Relaxed structures from a DFT study of interstitial Ag in Ga3AlAs4 (P-43m)

They can include metastable forms and reference structures, such as a clean host or a free molecule. Learned potentials proposed many of the starting structures, and made any amorphous part.

A periodic cell (AgAl12As48Ga36, charge +1), relaxed in r2SCAN:
97
Lattice="5.6712 11.3425 5.6712 5.6712 5.6712 -11.3425 -5.6712 11.3425 -5.6712" pbc="T T T"
As 1.368 18.43 -15.595
Ga 2.747 16.924 -14.088
As 4.249 24.107 -12.752
As 1.359 15.537 -12.702
As 4.254 18.431 -12.71
Al 5.656 11.359 -11.329
Ga 2.851 14.159 -11.321
Al -0.013 17.026 -11.322
Al 5.687 17 -11.323
Ga 2.819 19.865 -11.322
Al 5.651 22.701 -11.319
As 4.257 9.921 -9.933
As 1.415 12.751 -9.925
As 7.087 12.762 -9.923
As -1.419 15.593 -9.926
As 4.257 15.594 -9.92
As 1.415 18.431 -9.917
As 7.092 18.427 -9.917
As 4.249 21.269 -9.915
As 7.088 24.102 -9.919
Ga 5.655 8.521 -8.486
Ga 2.858 11.352 -8.526
Ga 8.489 11.358 -8.485
Ga 0.017 14.19 -8.517
Ga 5.676 14.179 -8.505
Ga 2.84 17.015 -8.508
Ga 0.001 19.849 -8.503
Ga 5.672 19.848 -8.504
Ga 2.828 22.682 -8.5
Ga 8.503 22.68 -8.504
Ga 5.642 25.496 -8.515
As 1.476 9.867 -7.15
As 4.255 7.08 -7.087
As 7.08 9.93 -7.077
As -1.412 12.75 -7.124
As 4.261 12.76 -7.092
As 1.422 15.599 -7.089
As 7.088 15.592 -7.087
As 4.257 18.426 -7.092
As 1.415 21.264 -7.086
As 7.086 21.266 -7.087
As 4.242 24.093 -7.079
Al 0.088 11.25 -5.759
Ga -2.928 14.264 -5.758
Ga 2.855 8.49 -5.659
Al 5.667 11.348 -5.665
Ga 2.851 14.189 -5.686
Ga 8.498 14.176 -5.664
Al 0.015 17.027 -5.685
Al 5.677 17.012 -5.68
Al 11.325 16.996 -5.686
Ga 2.838 19.845 -5.68
Ga 8.507 19.845 -5.677
Al 5.67 22.681 -5.674
As 1.416 7.087 -4.26
As -1.412 9.887 -4.261
As 4.261 9.922 -4.254
As 1.454 12.749 -4.258
Ag -1.406 12.757 -4.257
As -1.419 15.644 -4.252
As 4.265 15.597 -4.264
As 9.92 15.594 -4.254
As 1.42 18.435 -4.258
As 7.097 18.42 -4.265
As 4.253 21.265 -4.263
As 7.083 12.756 -4.249
Ga 2.852 5.689 -2.854
Ga 2.861 17.03 -2.859
Ga 5.664 19.828 -2.866
Ga 2.819 22.663 -2.851
Ga 0.018 8.494 -2.82
Ga 2.852 11.322 -2.819
Ga 5.668 14.176 -2.836
Ga 8.505 17.008 -2.834
Ga -0.004 19.841 -2.838
Ga 0.093 14.27 -2.743
As 1.36 4.309 -1.476
As -1.42 7.088 -1.419
As 4.255 7.092 -1.416
As 1.419 9.923 -1.409
As 4.258 12.755 -1.414
As 7.086 15.592 -1.417
As 1.476 15.658 -1.359
As 4.263 18.43 -1.421
As 1.41 21.262 -1.421
Ga 2.839 8.503 0.007
Al 5.669 11.333 -0.002
Ga 2.854 14.161 0.021
Ga 8.501 14.176 0.001
Al 5.675 17.01 -0.005
Ga 2.82 19.832 -0.02
As 4.257 9.92 1.416
As 7.083 12.751 1.41
As 4.256 15.604 1.416
Ga 2.835 11.33 2.835
Ga 5.651 14.157 2.813
As 4.249 12.752 4.249

A periodic cell (AgAl12As48Ga36, charge -1), relaxed in r2SCAN:
97
Lattice="5.6712 11.3425 5.6712 5.6712 5.6712 -11.3425 -5.6712 11.3425 -5.6712" pbc="T T T"
Ga 2.836 11.326 -14.162
Ga 2.832 17.008 -14.157
Ga -0.008 14.165 -14.149
As 1.414 15.587 -12.75
As 4.25 18.402 -12.754
As 4.209 24.093 -12.774
Ga 2.848 14.161 -11.348
Al 0.006 17.009 -11.341
Ga 2.854 19.832 -11.338
As 4.272 9.876 -9.97
As 1.429 12.734 -9.942
As -1.406 15.577 -9.938
As 4.265 15.577 -9.927
As 1.426 18.418 -9.925
As 4.282 21.241 -9.928
As 7.091 24.103 -9.872
Ga 2.865 11.293 -8.56
Ga 0.013 8.502 -8.51
Ga 5.679 8.475 -8.517
Ga -2.829 11.346 -8.514
Ga 8.49 11.324 -8.517
Ga 0.021 14.166 -8.515
Ga 5.697 14.153 -8.524
Ga 2.846 16.997 -8.502
Ga 0.008 19.837 -8.511
Ga 5.68 19.816 -8.516
Ga 2.875 22.63 -8.523
As 4.284 12.683 -7.16
As 7.143 15.587 -7.151
As 4.252 7.065 -7.1
As 1.439 9.923 -7.111
As 7.094 9.887 -7.097
As -1.4 12.75 -7.094
As 1.436 15.57 -7.086
As 4.263 18.416 -7.086
As 7.085 21.242 -7.087
As 1.432 21.263 -7.11
As 4.245 24.078 -7.087
Ga 2.835 8.491 -5.683
Al 0.034 11.341 -5.682
Al 5.689 11.312 -5.689
Ga 2.885 14.097 -5.741
Ga -2.821 14.166 -5.672
Ga 8.481 14.156 -5.683
Al 0.007 16.995 -5.677
Al 5.726 16.973 -5.741
Ga 2.83 19.845 -5.684
Ga 8.504 19.805 -5.692
Al 5.67 22.667 -5.678
Ga -2.789 8.552 -5.605
As 4.492 15.359 -4.497
As 1.426 7.062 -4.261
As 4.264 9.906 -4.269
As -4.245 12.737 -4.262
As 7.145 12.678 -4.264
As 1.44 12.753 -4.273
As 9.926 15.57 -4.266
As 7.082 18.403 -4.271
As 1.388 18.452 -4.324
As 4.256 21.256 -4.26
As -1.375 9.97 -4.216
As -1.407 15.582 -4.25
Ag 3.086 16.727 -3.086
Ga 5.729 14.098 -2.882
Ga 8.502 16.986 -2.852
Ga -0.065 19.888 -2.893
Ga 2.848 5.653 -2.848
Ga 0.021 8.493 -2.841
Ga 2.851 11.332 -2.85
Ga 0 14.139 -2.832
Ga 1.681 18.186 -1.685
As 1.429 4.228 -1.436
As -1.4 7.073 -1.422
As 4.265 7.056 -1.436
As 1.426 9.916 -1.429
As 4.268 12.755 -1.438
As 1.401 15.494 -1.401
As 7.077 15.572 -1.437
As 4.32 18.463 -1.386
As 1.415 21.291 -1.422
Al 0.015 5.644 -0.024
Ga 2.843 8.484 -0.036
Al 0.007 11.321 -0.003
Al 5.691 11.345 -0.045
Ga 2.827 14.138 0.001
Ga 8.502 14.169 -0.014
Al 0.013 17.002 -0.011
Al 5.672 17.001 -0.008
As 4.242 9.955 1.337
As 1.426 7.066 1.382
As 1.422 12.723 1.422
As 7.089 12.75 1.402
As 4.243 15.587 1.403
Ga 2.864 11.32 2.792
Ga 5.667 14.167 2.815
As 4.259 12.736 4.23
Al 5.666 11.337 5.667

A periodic cell (AgAl6As24Ga18, charge +1), relaxed in r2SCAN with forces of up to 0.23 eV/Å left:
49
Lattice="-5.6712 -5.6712 5.6712 -5.6712 5.6712 5.6712 -5.6712 0 -11.3425" pbc="T T T"
Al -5.696 0.002 -11.315
Ga -8.491 0.004 -8.5
As -9.852 -1.49 -7.117
As -7.088 1.389 -7.058
As -9.981 4.16 -6.987
Al -11.201 -0.093 -5.725
Al -5.684 -0.041 -5.652
Ga -8.499 -2.888 -5.632
Ga -8.488 2.776 -5.611
As -9.923 -4.294 -4.229
As -12.708 -1.561 -4.221
As -7.108 -1.446 -4.24
As -9.912 1.363 -4.221
As -4.274 1.396 -4.249
Ga -2.845 -0.004 -2.856
Ga -8.497 -0.04 -2.798
Ga -11.358 2.791 -2.83
Ga -5.67 2.808 -2.806
Ga -11.27 -2.899 -2.742
Ga -14.236 -0.119 -2.63
As -4.349 -1.373 -1.477
As -9.903 -1.439 -1.369
As -12.756 1.371 -1.37
As -7.109 1.409 -1.398
As -9.953 4.221 -1.413
Ga -8.506 -2.882 0.022
Al -11.34 -0.045 0.036
Al -5.72 0 0.025
Ga -8.547 2.8 0.004
As -12.756 -1.454 1.445
As -7.116 -1.44 1.425
As -1.433 -1.422 1.428
As -9.948 1.392 1.432
As -4.268 1.383 1.431
As -7.132 4.229 1.407
Ga -14.186 -0.054 2.847
Ga -8.537 -0.03 2.826
Ga -11.387 2.787 2.826
Ga -5.647 2.87 2.783
Ga -5.75 -2.797 2.911
As -7.045 1.399 4.143
As -7.12 -4.287 4.272
As -9.924 -1.432 4.281
As -12.789 1.384 4.252
Ga -8.643 2.997 5.63
Ga -8.532 -2.884 5.685
Al -11.396 -0.037 5.662
Ag -7.702 0.87 6.547
As -10.111 1.406 7.157

A periodic cell (AgAl6As24Ga18, charge -1), relaxed in r2SCAN with forces of up to 0.20 eV/Å left:
49
Lattice="-5.6712 -5.6712 5.6712 -5.6712 5.6712 5.6712 -5.6712 0 -11.3425" pbc="T T T"
As -7.114 1.433 -7.1
Ga -8.571 -2.81 -5.709
Al -5.665 0.021 -5.701
Ga -8.468 2.887 -5.683
As -9.792 1.326 -4.381
As -9.943 -4.239 -4.278
As -7.052 -1.464 -4.326
Ag -12.04 2.337 -3.555
Ga -11.367 -2.87 -2.858
Ga -8.441 -0.084 -2.872
Ga -2.869 0.069 -2.833
Ga -10.252 1.851 -1.787
As -9.936 -1.459 -1.453
As -4.334 -1.352 -1.479
As -7.089 -4.23 -1.443
As -12.941 1.327 -1.361
As -7.119 1.467 -1.418
As -9.891 4.332 -1.417
Ga -8.525 -2.839 -0.023
Al -11.3 0.05 -0.046
Al -5.706 0.052 -0.012
Ga -8.456 2.976 0.077
As -1.566 -1.191 1.277
As -9.958 -4.218 1.409
As -12.72 -1.376 1.406
As -7.12 -1.381 1.384
As -9.893 1.449 1.436
As -4.322 1.49 1.413
As -7.05 4.352 1.488
Ga -11.363 -2.815 2.837
Ga -5.7 -2.803 2.769
Ga -14.168 0.03 2.808
Ga -2.912 0.069 2.813
Ga -11.345 2.831 2.803
Ga -8.515 0.016 2.851
Ga -5.728 2.854 2.871
As -7.115 -4.168 4.211
As -4.305 -1.397 4.199
As -9.953 -1.391 4.255
As -7.138 1.445 4.283
As -4.316 4.24 4.277
Al -5.712 -5.595 5.613
Ga -8.572 2.968 5.621
Ga -8.533 -2.797 5.671
Al -11.345 0.049 5.662
Al -5.687 0.002 5.658
As -7.112 -1.404 7.094
As -9.928 1.465 7.051
Ga -8.603 -0.037 8.499

A periodic cell (AgAl6As24Ga18, charge +1), relaxed in HSE06 with forces of up to 0.14 eV/Å left:
49
Lattice="-5.6712 -5.6712 5.6712 -5.6712 5.6712 5.6712 -5.6712 0 -11.3425" pbc="T T T"
As -7.092 1.418 -7.096
Ga -8.601 -2.756 -5.762
Al -5.674 0.03 -5.67
Ga -8.521 2.827 -5.691
As -9.963 -4.266 -4.262
As -7.088 -1.381 -4.257
As -9.929 1.421 -4.261
Ga -11.373 -2.839 -2.854
Ga -2.808 0.016 -2.852
Ga -11.351 2.831 -2.858
Ga -8.504 0.029 -2.841
Ga -5.58 -2.742 -2.746
As -9.87 -1.477 -1.48
As -4.193 -1.356 -1.358
As -12.76 1.398 -1.446
As -7.083 1.42 -1.417
As -9.978 4.198 -1.358
Al -11.254 -0.09 -0.089
Ga -8.498 -2.842 0.02
Al -5.682 0.021 0.018
Ga -8.478 2.829 0.014
As -9.92 -4.253 1.422
As -12.753 -1.449 1.408
As -7.088 -1.412 1.412
As -1.417 -1.415 1.417
Ag -12.745 1.414 1.411
As -9.895 1.402 1.42
As -4.255 1.427 1.414
As -7.076 4.254 1.42
Ga -11.325 -2.842 2.848
Ga -5.688 -2.85 2.813
Ga -2.825 0.019 2.811
Ga -5.67 2.83 2.834
Ga -14.265 -0.09 2.916
Ga -8.497 -0.022 2.856
As -4.312 -1.359 4.196
As -7.09 1.422 4.249
As -7.084 -4.248 4.253
As -9.919 -1.425 4.259
As -12.753 1.407 4.285
As -4.263 4.246 4.251
Al -5.684 5.654 5.65
Ga -8.505 -2.843 5.667
Al -11.322 -0.017 5.676
Al -5.695 0.019 5.682
Ga -8.49 2.816 5.689
As -7.098 -1.416 7.078
As -9.924 1.414 7.089
Ga -8.528 -0.025 8.498

A periodic cell (AgAl6As24Ga18, net moment 1 μB), relaxed in HSE06:
49
Lattice="-5.6712 -5.6712 5.6712 -5.6712 5.6712 5.6712 -5.6712 0 -11.3425" pbc="T T T"
As -7.086 1.405 -7.09
Ga -8.506 -2.776 -5.675
Al -5.666 0.004 -5.67
Ga -8.502 2.804 -5.675
As -9.92 1.405 -4.258
As -4.213 1.378 -4.255
As -10.005 -4.15 -4.174
As -7.074 -1.401 -4.245
Ga -11.269 2.945 -2.928
Ga -5.655 -2.824 -2.834
Ga -8.509 -0.009 -2.834
Ga -2.801 -0.022 -2.832
Ga -11.416 -2.716 -2.743
Ga -5.577 2.701 -2.735
As -12.679 1.511 -1.499
As -7.065 -4.231 -1.409
As -9.912 -1.392 -1.376
As -4.244 -1.417 -1.426
As -7.099 1.376 -1.385
As -9.909 4.282 -1.419
Ga -8.498 -2.841 0.013
Ag -14.178 -0.027 0.012
Al -11.334 0.015 0.014
Al -5.667 -0.029 -0.003
Ga -8.516 2.828 -0.014
As -7.092 -1.416 1.419
As -1.423 -1.395 1.373
As -9.931 1.431 1.424
As -4.237 1.376 1.381
As -7.09 4.232 1.388
As -12.651 -1.512 1.512
Ga -5.753 2.705 2.733
Ga -5.683 -2.824 2.828
Ga -8.533 -0.017 2.825
Ga -2.826 -0.01 2.827
Ga -14.152 0.02 2.863
As -7.08 -4.241 4.243
As -4.264 -1.4 4.238
As -4.351 4.167 4.157
As -9.915 -1.436 4.276
As -7.121 1.379 4.252
Al -5.674 -5.652 5.655
Ga -8.493 -2.844 5.678
Al -11.34 -0.005 5.668
Al -5.671 0.003 5.668
Ga -8.51 2.831 5.651
As -7.102 -1.388 7.085
As -9.946 1.443 7.073
Ga -8.531 0.022 8.47

A periodic cell (AgAl6As24Ga18, charge -1), relaxed in HSE06:
49
Lattice="-5.6712 -5.6712 5.6712 -5.6712 5.6712 5.6712 -5.6712 0 -11.3425" pbc="T T T"
Ga -8.482 -0.016 -8.512
As -7.039 1.398 -7.139
Ga -8.475 -2.858 -5.742
Al -5.626 -0.023 -5.739
Ga -8.467 2.795 -5.721
As -9.883 -4.285 -4.331
As -7.113 -1.377 -4.345
As -9.9 1.391 -4.299
As -4.218 1.375 -4.315
As -12.688 4.294 -4.238
Ga -5.714 -2.807 -2.955
Ga -11.291 -2.868 -2.898
Ga -14.092 -0.07 -2.875
Ga -8.509 -0.016 -2.869
Ga -2.778 -0.03 -2.915
Ga -5.649 2.746 -2.861
Ga -11.306 2.808 -2.872
As -9.902 -1.453 -1.46
As -15.539 -1.444 -1.459
As -4.178 -1.429 -1.505
As -12.715 1.376 -1.463
As -9.887 4.23 -1.485
As -7.08 1.352 -1.444
Ga -8.47 -2.937 -0.116
Al -5.601 -0.057 -0.079
Ga -8.474 2.817 -0.055
Al -11.311 -0.029 -0.037
As -6.827 -1.71 1.133
As -9.908 1.424 1.305
As -12.708 -1.486 1.361
As -4.235 1.355 1.403
As -7.046 4.212 1.367
Ag -8.212 -0.304 2.545
Ga -14.157 -0.07 2.724
Ga -5.583 -2.936 2.779
Ga -5.628 2.815 2.803
Ga -9.641 1.168 3.948
As -12.764 1.329 4.131
As -7.05 -4.297 4.197
As -9.899 -1.559 4.215
As -4.235 -1.45 4.21
As -6.99 1.427 4.25
Ga -8.496 -2.924 5.637
Al -11.303 -0.063 5.608
Al -5.639 -0.029 5.637
Ga -8.413 2.861 5.712
As -7.044 -1.484 7.022
As -9.839 1.321 7.081
Al -11.3 -0.023 11.279

A periodic cell (AgAl6As24Ga18, charge +1), relaxed in DD-RSH-CAM:
49
Lattice="-5.6712 -5.6712 5.6712 -5.6712 5.6712 5.6712 -5.6712 0 -11.3425" pbc="T T T"
As -7.083 -1.411 -9.929
As -7.091 1.416 -7.095
Ga -8.608 -2.745 -5.773
Al -5.677 0.03 -5.67
Ga -8.524 2.826 -5.692
As -9.965 -4.269 -4.266
As -7.086 -1.38 -4.259
As -9.932 1.415 -4.263
As -4.252 1.415 -4.253
Ga -11.372 -2.84 -2.855
Ga -2.807 0.019 -2.85
Ga -11.351 2.829 -2.858
Ga -8.504 0.028 -2.84
Ga -5.652 2.828 -2.821
Ga -5.57 -2.737 -2.737
As -9.872 -1.475 -1.479
As -4.19 -1.349 -1.351
As -12.76 1.397 -1.449
As -7.079 1.415 -1.413
As -9.985 4.194 -1.35
Al -11.251 -0.094 -0.091
Ga -8.499 -2.842 0.017
Al -5.678 0.022 0.022
Ga -8.475 2.828 0.015
As -12.751 -1.454 1.407
As -7.087 -1.411 1.408
Ag -12.747 1.415 1.411
As -9.892 1.399 1.419
As -4.256 1.431 1.412
As -7.075 4.258 1.419
Ga -5.687 -2.848 2.81
Ga -2.826 0.02 2.807
Ga -5.673 2.831 2.836
Ga -14.273 -0.102 2.924
Ga -8.494 -0.022 2.858
As -4.319 -1.349 4.191
As -7.077 -4.249 4.254
As -9.922 -1.421 4.261
As -12.751 1.403 4.288
As -7.09 1.421 4.256
As -4.265 4.248 4.251
Al -5.682 5.654 5.648
Ga -8.505 -2.841 5.664
Al -11.323 -0.019 5.677
Al -5.697 0.019 5.681
Ga -8.49 2.819 5.693
As -7.095 -1.414 7.075
As -9.928 1.41 7.085
Ga -8.53 -0.026 8.495

A periodic cell (AgAl6As24Ga18, net moment 1 μB), relaxed in DD-RSH-CAM:
49
Lattice="-5.6712 -5.6712 5.6712 -5.6712 5.6712 5.6712 -5.6712 0 -11.3425" pbc="T T T"
As -7.082 1.399 -7.089
Ga -8.505 -2.773 -5.675
Al -5.667 0.003 -5.67
Ga -8.502 2.8 -5.676
As -9.923 1.401 -4.26
As -4.216 1.377 -4.26
As -10.009 -4.152 -4.176
As -7.07 -1.4 -4.246
Ga -11.266 2.947 -2.929
Ga -5.655 -2.825 -2.832
Ga -8.508 -0.01 -2.836
Ga -2.803 -0.02 -2.832
Ga -11.418 -2.715 -2.742
Ga -5.576 2.7 -2.735
As -12.675 1.509 -1.498
As -7.062 -4.235 -1.405
As -9.911 -1.392 -1.376
As -4.247 -1.414 -1.423
As -7.098 1.375 -1.384
As -9.912 4.282 -1.412
Ga -8.496 -2.843 0.013
Ag -14.178 -0.026 0.011
Al -11.328 0.015 0.013
Al -5.667 -0.027 -0.003
Ga -8.514 2.828 -0.011
As -7.088 -1.414 1.416
As -1.425 -1.395 1.372
As -9.931 1.43 1.423
As -4.238 1.375 1.38
As -7.086 4.238 1.388
As -12.648 -1.509 1.509
Ga -5.755 2.704 2.733
Ga -5.683 -2.825 2.827
Ga -8.531 -0.016 2.824
Ga -2.827 -0.011 2.829
Ga -14.153 0.018 2.867
As -7.079 -4.242 4.244
As -4.267 -1.398 4.24
As -4.356 4.17 4.161
As -9.918 -1.43 4.276
As -7.118 1.378 4.256
Al -5.681 -5.652 5.657
Ga -8.496 -2.844 5.675
Al -11.34 -0.003 5.668
Al -5.67 0.003 5.667
Ga -8.512 2.829 5.651
As -7.099 -1.388 7.078
As -9.949 1.44 7.071
Ga -8.529 0.02 8.466

A periodic cell (AgAl6As24Ga18, charge -1), relaxed in DD-RSH-CAM with forces of up to 0.13 eV/Å left:
49
Lattice="-5.6712 -5.6712 5.6712 -5.6712 5.6712 5.6712 -5.6712 0 -11.3425" pbc="T T T"
As -7.013 -1.369 -9.908
Ga -8.484 -0.014 -8.51
As -7.035 1.398 -7.137
Ga -8.475 -2.856 -5.743
Al -5.625 -0.022 -5.74
Ga -8.468 2.796 -5.721
As -9.884 -4.287 -4.332
As -7.114 -1.369 -4.35
As -9.903 1.39 -4.302
As -4.222 1.374 -4.317
Ga -5.718 -2.803 -2.958
Ga -11.289 -2.867 -2.898
Ga -14.092 -0.073 -2.876
Ga -8.511 -0.014 -2.868
Ga -2.779 -0.028 -2.914
Ga -5.649 2.748 -2.86
Ga -11.306 2.809 -2.871
As -15.544 -1.442 -1.457
As -9.906 -1.449 -1.456
As -4.178 -1.431 -1.505
As -12.714 1.373 -1.462
As -9.888 4.231 -1.48
As -7.077 1.351 -1.441
Ga -8.471 -2.938 -0.119
Al -5.595 -0.054 -0.084
Ga -8.476 2.813 -0.051
Al -11.312 -0.028 -0.037
As -6.813 -1.716 1.118
As -9.912 1.418 1.309
As -12.704 -1.484 1.358
As -4.239 1.355 1.4
As -7.049 4.211 1.37
Ag -8.203 -0.315 2.537
Ga -14.157 -0.073 2.723
Ga -5.582 -2.937 2.78
Ga -5.632 2.812 2.805
Ga -9.639 1.164 3.946
As -12.757 1.325 4.131
As -7.047 -4.298 4.2
As -9.903 -1.55 4.219
As -4.239 -1.447 4.213
As -6.994 1.422 4.255
Ga -8.497 -2.922 5.636
Al -11.31 -0.067 5.615
Al -5.64 -0.029 5.638
Ga -8.412 2.865 5.716
As -7.041 -1.482 7.018
As -9.841 1.317 7.074
Al -11.298 -0.022 11.279
